Calculated properties

compound, space group, case, method, remark, result
"1H-MoS2 monolayer, free-standing, with two side-by-side S vacancies in the upper S plane and one V atom", -, -, HSE06+rVV10 on r2SCAN+rVV10 geometries, "not checked against measurements; from below, a trap on the path costs more to leave", barrier to pass through the sheet from where it lands (from above) 2.81 eV; barrier to pass through the sheet from where it lands (from below) 1.77 eV
MgCl2 surface with (10-14) orientation, -, "reaction Mg* + 2 Cl* + 2 HI(g) → Mg vacancy + MgI2(g) + 2 HCl(g) at a top Mg atom (originally bonded to 5 Cl), 1.56 nm² cell", HSE06-D3(BJ)//r2SCAN+rVV10, r2SCAN+rVV10 missed its lab check on which materials etch, overall reaction energy per atom removed 3.24 eV
"slab model of the monoclinic ZrO2 (111) surface (P21/c, free-standing, 8 cation layers)", -, "in-plane lattice relaxed, with areas as cut, bare", one-shot HSE06 on r2SCAN+rVV10 orbitals and geometries, not checked against measurements; the k-mesh can miss a band edge, ionisation energy (mean of both faces) 7.90 eV; electron affinity (mean of both faces) 2.60 eV; calculated band gap (counting any surface states) 5.31 eV
CaRh2B2, Fddd, "r2SCAN structure, axes a < b < c", r2SCAN + spin-orbit coupling, -, ballistic conductance per area (across the (001) plane) 0.120 ×10¹⁵ S/m²; ballistic conductance per area (across the (100) plane) 0.193 ×10¹⁵ S/m²; ballistic conductance per area (across the (010) plane) 0.206 ×10¹⁵ S/m²; ballistic conductance per area (across the (110) plane) 0.200 ×10¹⁵ S/m²; ballistic conductance per area (across the (101) plane) 0.193 ×10¹⁵ S/m²; ballistic conductance per area (across the (011) plane) 0.184 ×10¹⁵ S/m²
"Sn substituting for In, with H added, near the a-HfO2/a-In3GaZn2O8 interface", -, 1.5 Å into the amorphous In3GaZn2O8 from interface 1, hybrid DFT (HSE06), one site in one model, net spin moment (charge state +2) 0.00 μB
Si(110) surface with each topmost Si atom bonded to one H atom, -, "etch step F2(g) → F (on a further H) + F (on the site's neighbour Si), with the surface's Si-H parted, which frees HF (the first reaction of F2 near the Si-Si chain bond of (*Si)(*SiH)2SiF), 1.25 nm² cell", r2SCAN+rVV10, "its k-points omit Γ, so the gap may be too wide", "highest occupied level of the slab (before the step, relative to vacuum) -5.45 eV; lowest unoccupied level of the slab (before the step, relative to vacuum) -3.37 eV"
Cu, Fm-3m, "open [11-2] step on the (111) surface, unreconstructed, one layer high, from the vicinal (465) surface with terraces 12.6 Å wide", RPBE on rescaled PBEsol geometries, the same calculation in r2SCAN+rVV10 missed its lab check, step formation energy per period 457 meV; step formation energy per length 101.5 meV/Å
clean CoSi2(111) with the surface stacking sequence Si/Co/Si, -, "Mg atom (bonded to 3 C, and to Co and Si of the surface) of intact adsorbed MgCp2, coverage 0.91 per nm²", r2SCAN on r2SCAN+rVV10 geometries, "partly dissociated, with a bond stretched by over 18%", "Bader charge of Mg (ground state) 1.57 e; Bader charge of Mg (with the core hole, counting its charge) 1.45 e; adsorbate's gain of Bader electrons with the core hole (which overstates the charge transfer) 1.06"
substitutional C on Si sites at the (114)[1-10] symmetric tilt grain boundary of C11b-WSi2, -, one solute atom per 0.82 nm², RPBE, not checked against measurements, segregation energy from a substitutional site in bulk WSi2 (negative if bound) (most stable site) -2.39 eV
gas-phase formation of HfClF3 and HF from HfF4 and HCl by protonolysis, -, -, transition-state theory with Eckart tunneling on ωB97M-V//ωB97X-D3(BJ), this method missed its lab check on rates, "log10 of the reaction probability per collision (100 °C, high-pressure limit) -5.1; log10 of the reaction probability per collision (200 °C, high-pressure limit) -4.8; log10 of the reaction probability per collision (300 °C, high-pressure limit) -4.5; log10 of the reaction probability per collision (400 °C, high-pressure limit) -4.3"
"amorphous multicomponent oxide with In, Ga and Zn cations in a mole ratio of 3:1:2", -, "Zn atom (bonded to 5 O at 1.91 to 2.31 Å), defect-free, quenched sample 1", DFT (r2SCAN), "such values missed their lab check; a learned potential made the glass; the sign means little, as η is near 1", quadrupole coupling C_Q of ⁶⁷Zn -15.2 MHz; field-gradient asymmetry η 1
amorphous InZnO_x (In/Zn = 2/1), -, "Zn atom (neighbours O at 1.85, 1.92, 2.01 and 2.48 Å; nearest metal Zn at 2.98 Å; 1.92 Å from the defect) at an O vacancy (charge +2; the missing O was bonded to 3 In and 1 Zn; nearest metals Zn at 1.9 Å, In at 2.3 Å, In at 2.6 Å, In at 2.7 Å and In at 3.2 Å)", DFT (r2SCAN), such values missed their lab check; a learned potential made the glass, quadrupole coupling C_Q of ⁶⁷Zn 47.4 MHz; field-gradient asymmetry η 0.59
surface dissociation step H2(ad) → 2 H(ad) on cobalt(0001), -, -, harmonic transition-state theory on rev-vdW-DF2, "this method missed its lab check on barriers; a stray imaginary mode, so a lower structure may lie near; it probably has a faster way to split; DFT didn't follow the whole path", "log10 of the forward rate constant in s⁻¹ (200 °C) 11.4; log10 of the forward rate constant in s⁻¹ (300 °C) 12.0; log10 of the forward rate constant in s⁻¹ (400 °C) 12.4; log10 of the backward rate constant in s⁻¹ (300 °C, per site at unit coverages) 5.8; log10 of the reaction probability per collision from the gas (300 °C) -0.3"
a-SiO2 with an OH site density of 4.1 sites/nm², -, "reaction O-[C4H12NSi]* + HfCp2Cl2 → O-Hf(C5H5)2Cl* + [C4H12NSi]Cl (HfCp2Cl2 = dichlorobis(cyclopentadienyl)hafnium) at a full inhibitor layer of bis(dimethylamino)dimethylsilane (bound by SiMe2(NMe2)2 + H* → SiC4H12N* + C2H7N; 2.1 per nm²), 1.45 nm² cell, gas at 10 Pa", transition-state theory on rev-vdW-DF2//r2SCAN+rVV10, not checked against measurements; a higher saddle may lie on the way; one patch of a glass that a learned potential made; the slab has a lower form; with estimated vibrations, "log10 of the net rate per site in s⁻¹, ignoring competing reactions (150 °C) -31.5; log10 of the net rate per site in s⁻¹, ignoring competing reactions (250 °C) -26.1; log10 of the net rate per site in s⁻¹, ignoring competing reactions (350 °C) -22.4"
"amorphous multicomponent oxide with In, Ga and Zn cations in a mole ratio of 1:3:6", -, "O atom (bonded to 2 In and 1 Zn; 3.17 Å from the defect) at an O vacancy (charge +2; the missing O was bonded to 1 Ga and 3 Zn; nearest metals Zn at 2.2 Å, Ga at 2.5 Å, Zn at 2.6 Å, Zn at 2.7 Å and Zn at 3.4 Å)", DFT (r2SCAN), such values missed their lab check; a learned potential made the glass, quadrupole coupling C_Q of ¹⁷O 5.55 MHz; field-gradient asymmetry η 0.31
"amorphous multicomponent oxide with In, Ga and Zn cations in a mole ratio of 10:1:1", -, "O atom (bonded to 2 In and 1 Ga; 2.76 Å from the defect) at an O vacancy holding one H (charge +1; as H on metal; the missing O was bonded to 3 In and 1 Zn; nearest metals In at 2.1 Å, In at 2.2 Å, Zn at 2.4 Å, In at 2.8 Å and In at 3.4 Å)", HSE06 on r2SCAN geometries, such values missed their lab check; a learned potential made the glass, quadrupole coupling C_Q of ¹⁷O 4.51 MHz
Cl substituting for Sc at the Σ3 (112)[1-10] symmetric tilt grain boundary in L12 Al3Sc, -, 0.61 solute atoms per nm², PBEsol + Landauer transport, the same calculation in r2SCAN missed its lab check on pure metals' clean boundaries; may not be converged, specific resistance added to the clean boundary's 0.070 fΩ m²; specific resistance 1.80 fΩ m²; mean electron reflection probability 50.5 %; Landauer conductance per area 0.2798 ×10¹⁵ S/m²
N at the Σ3 (111)[1-10] symmetric tilt grain boundary of bcc W, -, one solute atom per 0.70 nm², DFT (r2SCAN), only its sign was checked against measurements, Rice-Wang change in the work of separation per solute atom (negative if embrittling) (solute left where the cleavage finds it) 0.27 eV; change in the work of separation per area (solute left where the cleavage finds it) 0.06 J/m²
gas-phase abstraction Rh(cod)Cp + H → Rh(cyclo[CH2CH2CHCHCH2CHCHCH])Cp + H2, -, "cod: 1,5-cyclooctadiene", PW6B95-D3(BJ)//ωB97X-D3(BJ), the same calculation in ωB97M-V missed its lab check on activation energies, "activation enthalpy at 298 K (from separated reactants, doublet path) 3.0 kJ/mol"
dissociation of gaseous SiF2(OH)2 into SiF2(OH) and OH, -, -, PBE0-D3(BJ)//ωB97X-D3(BJ), not checked against measurements, bond dissociation energy at 0 K 5.68 eV
ZnSe, F-43m, "(111) intrinsic stacking fault, under 2% compressive biaxial strain in the plane", DFT (r2SCAN), not checked against measurements, fault energy 13.3 mJ/m²
rubidium–strontium neutral-atom pair in isolation, -, lowest electronic state found, scalar-relativistic r2SCAN, -, energy of the next electron configuration found above the lowest (1.6 Å apart) 0.27 eV; energy of the next electron configuration found above the lowest (1.8 Å apart) 0.06 eV; energy of the next electron configuration found above the lowest (2 Å apart) 0.08 eV; energy of the next electron configuration found above the lowest (2.2 Å apart) 0.21 eV; energy of the next electron configuration found above the lowest (2.4 Å apart) 0.30 eV; energy of the next electron configuration found above the lowest (2.6 Å apart) 0.34 eV
beta-Si3N4, -, "H-C pair (H_i–C_Si), charge -3, atom: Si with 4 N at 1.73 to 2.08 Å and 1 C at 2.00 Å, 2.0 Å from the defect", HSE06 ΔSCF on r2SCAN geometries, such values missed their lab check; the frozen core may make Si's shifts 10 to 20% too large, core-level Si 2p binding-energy shift (relative to the perfect crystal) -2.28 eV
GaAs (F-43m) with Zn on 1.56% of the Ga sites (3.4×10²⁰ cm⁻³), -, "periodic array of neutral dopants, at the undoped r2SCAN lattice, no spin-orbit coupling", LAK on r2SCAN geometries, not checked against measurements, shift of the valence band edge on doping (aligned at the host's cores) 0.054 eV; spectral weight kept by the valence band edge 97 %; share of the valence band edge on Zn 1.5 %; shift of the conduction band edge on doping (aligned at the host's cores) 0.029 eV; spectral weight kept by the conduction band edge 98 %; share of the conduction band edge on Zn 0.2 %
OH adsorbed on amorphous Al2O3 with 7.2 OH per nm², -, "coverage 0.90 per nm², intact", r2SCAN+rVV10, "one small patch, and a learned potential made the glass; the surface is metastable, as it has a lower form; at best metastable, as a reacted form is lower in r2SCAN+rVV10", shortest bond from adsorbate O to surface Al 1.88 Å; largest change in O-H bond length on adsorption -0.005 Å
Y2Al, Pnma, "r2SCAN structure, axes b < a < c", HSE06 + Boltzmann transport with a constant mean free path, not checked against measurements, "transverse orbital magnetoresistance Δρ/ρ (averaged over three axes, with field times mean free path at 100 T nm) 1.5 %; transverse orbital magnetoresistance Δρ/ρ (averaged over three axes, with field times mean free path at 1000 T nm) 42 %; longitudinal orbital magnetoresistance Δρ/ρ (averaged over three axes, with field times mean free path at 100 T nm) 0.53 %; longitudinal orbital magnetoresistance Δρ/ρ (averaged over three axes, with field times mean free path at 1000 T nm) 8.3 %"
reduced-density amorphous InGaZnO4 (ρ = 5.24 g cm⁻³), -, "O atom (bonded to 2 In, 1 Ga and 1 Zn; 3.42 Å from the defect) at interstitial H (charge +1; as a hydroxyl; nearest metals In at 2.6 Å, In at 2.7 Å, Ga at 3.0 Å, Ga at 3.1 Å and Zn at 3.1 Å)", DFT (r2SCAN), such values missed their lab check; a learned potential made the glass, quadrupole coupling C_Q of ¹⁷O -2.51 MHz; field-gradient asymmetry η 0.87
defect complex of an oxygen vacancy and an added hydrogen atom near the a-HfO2/a-InGa3Zn2O8 heterointerface, -, 0.2 Å into the amorphous HfO2 from interface 1, DFT (r2SCAN), one site in one model; one charge is only metastable; the passivant doesn't stay bonded at the defect; its depth differs with its charge; the same calculation in HSE06 missed its lab check, transition level above valence band of amorphous InGa3Zn2O8 (+3/+1) 2.81 eV
the aqueous cleavage of the Ge-O bond of GeCl3-OGeH3 (a cluster model of GeO2) by HF with H3O⁺, -, "3 further explicit waters, etchant at 1 mol/L, its parts already together, associative path", PBE0-D3(BJ)/SMD//B3LYP-D4, this method missed its lab check, "Gibbs energy of the reactant complex relative to the separated reactants (25 °C) 33.6 kJ/mol; Gibbs energy of the first transition state relative to the separated reactants (Ge-F forms and H transfer, 25 °C) 53.3 kJ/mol; Gibbs energy of the first intermediate relative to the separated reactants (adduct, 25 °C) 40.3 kJ/mol; Gibbs energy of the second intermediate relative to the separated reactants (adduct, 25 °C) 37.5 kJ/mol; Gibbs energy of the third transition state relative to the separated reactants (Ge-O forms and H transfer, 25 °C) 49.2 kJ/mol; Gibbs energy of the third intermediate relative to the separated reactants (adduct, 25 °C) 45.0 kJ/mol"
TiN(100) (clean surface), -, "C atom (bonded to 4 C) of intact adsorbed tBuCOOH, coverage 0.86 per nm²", r2SCAN ΔSCF on r2SCAN+rVV10 geometries, "not checked against measurements; at best metastable, as a reacted form is lower; the hole is probably overscreened in this small cell", "core-level C 1s binding-energy shift (relative to C bonded to 4 C in gaseous tBuCOOH, after adding the adsorbate-free surface's work function) -2.35 eV; final-state (screening) part of the C 1s shift (relative to C bonded to 4 C in gaseous tBuCOOH, after adding the adsorbate-free surface's work function) -1.88 eV"
the reaction NH* → H* + N* on Si-terminated tetragonal MoSi2(112), -, -, harmonic transition-state theory on r2SCAN+rVV10//rev-vdW-DF2, the same calculation in rev-vdW-DF2 missed its lab check on barriers; the surface itself rearranges, "log10 of the backward rate constant in s⁻¹ (300 °C, per site at unit coverages) 1.0"
cleavage of the CH2C–H bond in gas-phase C2H3, -, parent molecule: vinyl radical, ωB97M-V//ωB97X-D3(BJ), not checked against measurements, bond dissociation energy at 0 K 3.24 eV